Calculated properties

compound	space group	theory	volume-normalized absorption cross section of a small nanosphere in water (400–700 nm) [μm²/μm³]	volume-normalized absorption cross section of a small nanosphere in water (700–1350 nm) [μm²/μm³]
intermetallic LaZn12	I4/mmm	r2SCAN meta-GGA	8.6	3.2